First-principles data

At the WC level, corundum-type indium sulfide shows a lowest optical phonon frequency at Γ (imaginary shown as negative) of 58.16 cm⁻¹. According to PBEsol+DMFT, FeCoNi2 (space group P4/mmm) (+1% biaxial strain in the (001) plane) has a largest screened d-shell local moment in the paramagnetic phase of 2.406 μ_B and a highest instantaneous on-site magnetic moment of the d electrons of 2.678 μ_B. According to HISS+SOC, Ga4PAsSb2 (space group Pmm2) has a calculated band gap E_g of 0.87 eV. At the PBEsol level, rhombohedral Hg₂Zn₃S₂Te₃ (space group R3m, no. 160) (biaxially strained by +1% in the (101̄0) plane) shows a strain-induced change in total energy of 1.276 meV atom⁻¹ and a mean in-plane stress σ_∥ (positive = tensile) of 0.796 GPa. According to PBEsol, trigonal GaAl₃N₂P₂ (space group P3m1, no. 156) (remark: without LO-TO splitting) has a highest phonon wavenumber at q = 0 (without LO–TO splitting) of 684 cm⁻¹. According to HSE06, hexagonal iron diboride (FeB₂) (space group P6/mmm, no. 191) (keeping the MoB₂ lattice) has a magnetic moment per atom of 1.21 μB/atom. At the r²SCAN+D3(BJ) level, triclinic Al₃Ga₅Si₄O₂₀ (space group P1, no. 1) shows a calculated band gap E_g of 4.63 eV. At the vdW-DF3-opt2 level, tetragonal VSn (space group I4/mmm, no. 139) shows a ΔE_f of -0.03 eV atom⁻¹. According to HSE06, monoclinic Cu₂CdSiTeS₃ (space group Cm, no. 8) has a ΔE_f of -0.54 eV atom⁻¹. At the r2SCAN level, trigonal Ga₃Al₂BAs₆ (space group P3m1, no. 156) shows a ΔE_f of -0.34 eV atom⁻¹. According to WC, orthorhombic BeZn₂Se₃ (space group Imm2, no. 44) has a calculated minimum direct band gap of 1.851 eV. According to PBEsol, tetragonal SrPd₂Sn₂ (space group I4/mmm, no. 139) has a cell volume per atom of 23.3 Å3/atom. At the HSE06 level, orthorhombic gallium arsenate (GaAsO₄) (space group Cmmm, no. 65) shows a unit cell dimension a of 6.099 Å, a lattice parameter b of 6.532 Å, a lattice parameter c of 2.863 Å, a ρ of 6.075 g/cm³, a mean nearest-neighbour distance of 1.834 Å and an average nearest-neighbor distance around Ga (CN = 6) of 1.962 Å. Measurements on GaAsO4 (hexagonal, P3121) find a density of 4.2 g/cm³ (calculated from X-ray cell). At the HSE06 level, rhombohedral RbAgBr₂ (space group R3̄m, no. 166) shows a calculated band gap E_g of 3.54 eV. According to HSEsol, tetragonal ZnCdSe₂ (space group P4/mmm, no. 123) has a lowest optical phonon frequency at Γ (imaginary shown as negative) of -71.08 cm⁻¹. At the MVS level, TaNi5 (space group F-43m) (+2.4% uniaxial strain along [111], other dimensions held) shows a calculated band gap E_g of 0.00 eV.